Calculated properties

Calculations on Mg4La4N4SO3 in Cm with r²SCAN yield a mean distance from O to its 2 nearest neighbours of 2.035 Å and a mean distance from S to its 2 nearest neighbours of 2.340 Å.